Calculated properties

Sn$_{2}$Cu$_{5}$S$_{7}$ (C2) (structure optimized with r2SCAN, axes chosen so that a > c > b) was studied in r2SCAN + SOC + Boltzmann transport with a constant mean free path (remark: the same calculation in r2SCAN missed its lab check), where its directionally averaged low-field Hall coefficient R$_{0}$ at T = 295 K equals 12.1 ×10⁻¹⁰ m³/C.

Within HISS, a Ge dangling bond (backed by two Si and one Ge) with added H near the interface of SiO2 on relaxed Si0.25Ge0.75(001) (at a depth of 0.9 Å in the Si$_{0.25}$Ge$_{0.75}$ from interface 1) (remark: one site in one model; a lower structure may be missing; the same calculation in HSE06 missed its lab check) is found to have a ΔE$_{rxn}$ for passivation at E$_{F}$ = (E$_{C}$ + E$_{V}$)/2 of Si$_{0.25}$Ge$_{0.75}$ (molecular H$_{2}$ reservoir, negative = exothermic) of -1.00 eV.

Within DD-r2SCAN, H in an interstitial position (H$_{\mathrm{i}}$) in alpha-Al$_{2}$O$_{3}$ (R$\bar{3}$c) (spin magnetic moments of 1 and 0 μB in charge states 0 and -1, respectively) (remark: one charge is never the lowest (negative U); such barriers missed their lab check, and real ones can be far lower) is found to have a height of the crossing point above the initial-state minimum in the configuration coordinate diagram, electron capture at q = 0 of 0.28 eV, a Marcus activation energy for electron capture by the defect in charge state 0 of 0.19 eV, a classical barrier to hole trapping by the defect in charge state -1, from configuration-coordinate curves of 1.44 eV and a non-radiative hole-capture barrier by Marcus theory, starting from charge state -1 of 1.08 eV.

Co at the Rh position (Co$_{\mathrm{Rh}}$) in RhSi (Pnma) was studied in r2SCAN + defect scattering theory (remark: not checked against measurements; only the initial slope, as a whole at.% may add far less; it's magnetic in only some functionals), where its isotropic average of the dilute-limit defect resistivity per at.% equals 47.6 μΩ cm per at.%, its a-axis residual resistivity per atomic percent in the dilute limit equals 95.4 μΩ cm per at.%, its specific residual resistivity along the b axis (dilute limit) equals 16.4 μΩ cm per at.% and its specific residual resistivity along the c axis (dilute limit) equals 31.0 μΩ cm per at.%.

the reaction SiClI2* → SiClI* + I* on Ni/Si-terminated NiSi(111) was studied in RPBE//rev-vdW-DF2 (remark: not checked against measurements; the surface itself rearranges; a bond is so stretched that an adsorbate may be little more than its pieces), where its surface reaction energy ΔE, each adsorbate in its own cell equals -0.73 eV.

The initial uptake of (cyclopentadienyl)trimethoxohafnium with no inhibitor on TiN(111) with a full O layer on the sites of the next N layer and one third of the O terminated by H, versus amorphous SiO$_{2}$ (4.1 OH/nm²) (at 10 Pa precursor) was studied in transition-state theory on optB88-vdW//r2SCAN+rVV10 (no better than guessing on published processes) (remark: r2SCAN+rVV10 missed its lab check on sticking probabilities; first steps on ideal surfaces, not a film's selectivity; one patch of a glass that a learned potential made; the slab has a lower form; this approach missed its lab check on selectivity; uptake on oxidised TiN may be too high), where its log10 of the uptake rate ratio, surface-oxidized TiN versus SiO$_{2}$, 150 °C equals 0.0, its log10 of the uptake rate ratio, surface-oxidized TiN versus SiO$_{2}$, 250 °C equals 0.0 and its log10 of the uptake rate ratio, surface-oxidized TiN versus SiO$_{2}$, 350 °C equals 0.1.

diffusion of As along the fcc Cu Σ5 (210)[001] symmetric tilt GB was studied in RPBE (remark: the same calculation in r2SCAN missed its lab check; may depend on the cell's width), where its migration energy of the substitutional arsenic–copper vacancy complex along [1$\bar{2}$0] equals 0.64 eV.

Within RPBE on r2SCAN+rVV10 geometries, a ferroelectric o-phase (Pca21) Hf$_{0.5}$Zr$_{0.5}$O$_{2}$ (111) layer between two grounded Ru (0001) contacts (6 cation planes thick, ordered alloy, hcp Ru strained to fit the film, abrupt single-domain model, polarization counted from cubic fluorite, with 1/2 O removed and 1/2 N added for each outermost cation at its top interface, polarized away from the top interface) (remark: not checked against measurements; includes any change in the interface's reconstruction) is found to have an energy change from the stoichiometric interface (relative to O2 and N2 at 0 K, uncorrected) of 2.34 eV per O replaced.

Within PBEsol + Landauer transport, Cl_Cu substitution at the (101)[010] STGB in θ-CuAl$_{2}$ (GB solute coverage = 1.08 atoms nm⁻²) (remark: the same calculation in r2SCAN missed its lab check on pure metals' clean boundaries; a lower structure of the clean boundary exists) is found to have an added area-specific resistance vs. the undoped boundary of 0.159 fΩ m², an area-specific resistance of 0.797 fΩ m², a mean reflection coefficient for electrons of 44.6 % and an area-normalized Landauer conductance of 0.5599 ×10¹⁵ S/m².

Within r²SCAN, an O atom (bonded to 2 In and 1 Zn at 1.96 to 2.08 Å) in non-crystalline In–Ga–Zn oxide with [In]:[Ga]:[Zn] = 1:1:4 (quenched, defect-free, sample ID 4) (remark: such values missed their lab check; a learned potential made the glass) is found to have an oxygen-17 quadrupolar coupling C_Q of 5.93 MHz and a quadrupolar asymmetry parameter η$_{Q}$ of 0.64.

fluorine substituting for oxygen in amorphous gallium zinc oxide with Ga:Zn = 1:5 (O site originally coordinated by Ga (1.82 Å) and three Zn (1.96, 2.02 and 2.38 Å)) was studied in HISS (remark: a learned potential made the glass; not checked against measurements; one site in one model), where its trap depth E$_{c}$ − E$_{t}$ (−/+) equals 0.01 eV.

Within LC-ωPBE-D3(BJ)/SMD//B3LYP-D4, the aqueous cleavage of the Si-Si bond of SiF-Si at a corner of a ten-atom cage cut from silicon and capped with H, as on a (111) face (a cluster model of silicon) by OH⁻ (3 further explicit waters, etchant at 1 mol/L, associative path) (remark: this method missed its lab check) is found to have a reactant-complex free energy at 25 °C, referenced to the free reactants of 34.1 kJ/mol, a relative Gibbs energy of TS1 (Si-O formation, 25 °C, separated reactants taken as zero) of 54.7 kJ/mol, a Gibbs energy change from the separated reactants to the first intermediate (adduct) at 25 °C of -7.7 kJ/mol, a relative Gibbs energy ΔG of INT2 (bond cleaved, incoming group bound to the central atom, 25 °C, separated reactants as zero) of 19.4 kJ/mol, a G$_{rel}$ of the 3rd TS (H transfer, T = 25 °C, zero at separated reactants) of 33.2 kJ/mol and a ΔG(separated reactants → product complex) at 25 °C of -72.3 kJ/mol.

a 3-atom Ni cluster on monolayer WSe2 (lowest form found, unreacted with the surface) was studied in r2SCAN+rVV10 (remark: this method missed its lab check; an atom lies within the surface; rests on an intact structure that is metastable against reacting with the surface; the flat form isn't level), where its single-atom removal energy, referenced to an isolated adatom on the surface equals 0.35 eV.

Within DD-RSH-CAM, Zn at the Si position (Zn$_{\mathrm{Si}}$) in quartz (SiO$_{2}$) (P3$_{2}$21) is found to have a zero-phonon line (ZPL) for electron capture at q = -1 of 5.46 eV, a relaxation energy for electron capture in charge state -1 of 1.67 eV, a mean phonon energy ħω for electron capture at q = -1 of 92 meV, a lower bound on the electron–phonon coupling strength (Huang–Rhys S) for electron capture at defect charge -1 of 18.2, a classical ΔE$_{b}$ for nonradiative electron capture at charge -1 of 2.15 eV and a photoluminescence peak energy for radiative recombination of a conduction-band electron with the defect in charge state -1 of 3.79 eV.

A Zn atom (bonded to 4 O; 4.00 Å from the defect) (the lower in shift of 2 such) at an O vacancy (charge 0; the missing O was bonded to 3 Ga; nearest metals Ga at 1.4 Å, Ga at 1.6 Å, Ga at 2.3 Å, Ga at 3.4 Å and Zn at 3.4 Å) in amorphous oxide of Ga and Zn in the atomic ratio 2:1 was studied in r²SCAN (remark: not checked against measurements; a learned potential made the glass; with the core hole its sign may differ), where its Zn 1s BE shift (initial state only) vs. mean Zn BE of the defect-free film equals -0.09 eV and its defect-induced initial-state shift in the Zn 1s binding energy of the same atom equals -0.07 eV.

Within rev-vdW-DF2, CsCl-type RuSi(110) (Ru/Si-terminated) with an atomic F adlayer (slab cell with a surface area of 0.97 nm²) is found to have an eΦ at an adsorbate coverage of 8.2 per nm² of 6.96 eV and a Bader net charge per adsorbed species (mean) at 8.2/nm² of -0.83 e.